Calculated properties

Formula & Symmetry & Case & Functional & Remark & Result \\
\hline
*Ru(CO)5 + *O → *Ru(CO)4 + *CO2 on Ru(0001) & - & - & harmonic transition-state theory on rev-vdW-DF2 & this method missed its lab check on barriers; a ligand is bound by another atom than usual; the barrier may be far too high, as the path may not begin at the reactant's lowest pose; the path's real top is probably higher; only an estimate, as no saddle converged & 200 °C forward rate constant per site at unit coverages, log10(k/s⁻¹) -4.0; 300 °C forward rate constant per site at unit coverages, log10(k/s⁻¹) -1.2; 400 °C forward rate constant per site at unit coverages, log10(k/s⁻¹) 0.8; log10 of the site-normalized backward rate constant in s⁻¹ at unit coverages, 300 °C 9.2 \\
hydroxylated (-111) surface of monoclinic HfO2 (2.3 terminal OH/nm², 2.3 bridging OH/nm², 2.3 H2O/nm²) & - & O atom (bonded to H and C; donating an H bond to O) of intact adsorbed HCOOH, θ = 0.76 nm⁻² & r²SCAN ΔSCF on r²SCAN+rVV10 geometries & not checked against measurements; at best metastable, as a reacted form is lower & ΔBE(O 1s) vs. O bonded to H and C in HCOOH(g) -2.55 eV; ΔBE_i(O 1s) vs. gas-phase HCOOH, O bonded to H and C -0.56 eV; final-state screening contribution to the O 1s XPS shift with respect to O bonded to H and C in gas-phase HCOOH -1.99 eV \\
TiSi2 & Cmcm & La on Si's site, the lowest of the inequivalent sites, rich limits set by the pure elements or spontaneous vacancies, ignoring other compounds & RPBE on r²SCAN geometries & not checked against measurements & dissolution energy of La from bulk La (Ti-rich) 2.92 eV; dissolution energy of La from bulk La (Si-rich) 3.61 eV \\
LiF(100) surface & - & reaction Li* + F* + N2H4(g) → Li vacancy + LiF(N2H4)(g) at a top Li atom (originally bonded to 5 F), 1.18 nm² slab cell & r²SCAN+rVV10 & not checked against measurements & overall reaction energy per atom removed 3.13 eV \\
cubic gallium arsenide & F-43m & substitutional N on the As site at the Ga core of the Lomer edge dislocation, Burgers vector 1/2⟨110⟩, line along ⟨110⟩, glide plane (001), core structure: 5/7 ring, one defect per 16.0 Å of line & dielectric-dependent r²SCAN hybrid on r²SCAN geometries & the same calculation in r2SCAN missed its lab check in Si; the crystal between the cell's cores is strongly sheared & dislocation binding energy of the defect with charge 0, positive if attractive 1.17 eV \\
aqueous cleavage of the Si-O bond of Si-OH at a corner of the cube Si8O12, whose other corners bear H (a cluster model of SiO2) by F⁻ & - & 3 extra explicit H2O, [etchant] = 1 M, associative pathway & ωB97M-V/SMD//B3LYP-D4 & this method missed its lab check & contribution of the gas-phase electronic energy to Δ‡G at T = 25 °C -23.9 kJ/mol; solvation part of ΔG_act (continuum model, T = 25 °C) 69.6 kJ/mol; zero-point vibrational energy (ZPVE) contribution to the Gibbs energy of activation at 25 °C 3.5 kJ/mol; thermal enthalpy term ΔH‡_therm of the Gibbs energy of activation at 25 °C -2.9 kJ/mol; entropic contribution (−TΔS‡) to the Gibbs free energy of activation at 25 °C 63.9 kJ/mol \\
gaseous CoCp(CO)(SMe2) & - & name: carbonyl(cyclopentadienyl)(dimethyl sulfide)cobalt & binary-encounter-Bethe (BEB) theory on G0W0 levels//ωB97X-D3(BJ) & not checked against measurements; a ground state's spin is unsure & total electron impact ionisation cross-section at 8 eV 0.449 Å²; total electron impact ionisation cross-section at 10 eV 1.42 Å²; total electron impact ionisation cross-section at 12 eV 2.67 Å²; total electron impact ionisation cross-section at 15 eV 5.30 Å²; total electron impact ionisation cross-section at 20 eV 11.2 Å²; total electron impact ionisation cross-section at 30 eV 20.2 Å² \\
α-quartz silica & - & N-Zr pair (N_{O}–Zr_{Si}), charge +1, atom: N with 1 O at 1.47 Å, 1 Si at 1.72 Å and 1 Zr at 2.06 Å, part of the defect & r²SCAN & - & ground-state Bader charge of N -1.12 e \\
silicon & - & Au-Ga pair (Au_{Si}–Ga_{Si}), charge +1, spin 1/2, about Cs symmetry, nucleus: Si with 3 Si at 2.34 to 2.37 Å and 1 Ga at 2.39 Å, 6.12 Å from the atom with the most spin & PBEsol on HSE06 geometries & the isotropic part lacks core polarization & ²⁹Si isotropic hf coupling (Axx + Ayy + Azz)/3 -12.6 MHz; anisotropic ²⁹Si hyperfine constant b (A∥ = a + 2b) -4.80 MHz \\
the reaction MoO2(acac)2* → MoO2(acac)* + acac* on Mo(321) precovered with 1.2 acac per nm² & - & 1.67 nm² cell, acac: acetylacetonate & r²SCAN+rVV10//rev-vdW-DF2 & the same calculation in rev-vdW-DF2 missed its lab check on clean surfaces' barriers; the barrier may be far too high, as the path may not begin at the reactant's lowest pose; DFT didn't follow the whole path & forward activation barrier from the adsorbed reactant 1.02 eV; transition-state energy referenced to the vapor-phase reactant -5.98 eV \\
a-GaZnO (Ga:Zn = 5:1) & - & Ga atom (bonded to 4 O; to 5 O without the defect; 2.38 Å from the defect) at an O vacancy (charge +2; the missing O was bonded to 4 Ga; nearest metals Ga at 2.0 Å, Ga at 2.1 Å, Ga at 2.3 Å, Ga at 2.4 Å and Ga at 3.6 Å) & r²SCAN & not checked against measurements; a learned potential made the glass; without the cell's charged background, about 0.2 eV higher per unit of positive charge; with the core hole its sign may differ & initial-state ΔBE(Ga 1s) vs. the Ga mean in the defect-free film 0.46 eV; Ga 1s binding energy shift without final-state effects, relative to the same atom in the absence of the defect 0.27 eV \\
the product complex of the gas-phase ligand exchange RuHF4 + BH3 → RuH2F3 + BH2F & - & quartet & ωB97X-D3(BJ) & - & scissile Ru–F bond distance 2.05 angstrom; Ru–F Mayer BO (bond cleaved in the reaction) 0.38; scissile B–H bond distance 2.91 angstrom; B–H Mayer BO (bond cleaved in the reaction) 0.00; r(Ru–H) for the bond made in the reaction 1.66 angstrom; MBO(Ru–H) for the bond formed during the reaction 0.82 \\
clean TiN(100) surface & - & ordered monolayer of the thiol C6H5F9S (R-SH → RS* + ½ H2, R = 1H,1H,2H,2H-perfluorohexyl), Γ = 2.8 molecules nm⁻², 1/cell & optB88-vdW on rev-vdW-DF2 geometries & not checked against measurements; noisy by about 0.05 eV & surface work function prior to functionalisation 3.20 eV \\
monoclinic IGZO & P2/m & Ga-Zn pair (Ga_{Zn}–Zn_{Ga}), cation-ordered cell, M = 1 μB at charge +1, M = 0 μB at charge 0, metastable structure in charge state 0 & HSE06 + one-dimensional multiphonon theory & other routes probably dominate; such values missed their lab check badly, and real capture can be far faster & σn(T = 300 K) for direct multiphonon capture of an electron at a defect of charge +1 1.2e-22 cm²; σn(T = 150 K) for direct multiphonon capture of an electron at a defect of charge +1 2.3e-24 cm²; σn(T = 450 K) for direct multiphonon capture of an electron at a defect of charge +1 2.5e-21 cm²; direct multiphonon electron capture coefficient at 300 K for the defect in charge state +1 2.8e-15 cm³/s; local Arrhenius activation energy of the electron-capture cross-section σn at about 300 K, trap charge +1 before capture 0.19 eV \\
hydrolytic cleavage of the indium–phosphorus bond of the InP model compound In(OH)2(H2O)-PH2 by H3O⁺ in aqueous acid & - & 4 extra explicit H2O, [etchant] = 1 M, hydrolysis pathway & ωB97M-V/SMD//B3LYP-D4 & this method missed its lab check; the metal has fewer neighbors than in many solids, so may react far more easily than its film; the metal may hold too few waters; ωB97M-V's barriers on metals are below measured ones & activation free energy at 25 °C (largest rise from the reactants or any earlier minimum) 95.9 kJ/mol; log₁₀(k_TST/s⁻¹) per bond (25 °C, [etchant] = 1 M) -4.0 \\
[As(H2SiO4)(OH)2]− in water & - & trigonal pyramidal, singlet, ligand bound by 1 O, protonated at O ×2; ligand, in any protonation state: silicate & ωB97M-V/SMD//B3LYP-D4 with no outer waters & - & orbital energy of the HOMO -9.576 eV; ε_LUMO (orbital may be diffuse) 0.851 eV; Gibbs energy of solvation in a continuum solvent -318.0 kJ/mol; dipole moment μ about the centre of mass 9.81 D \\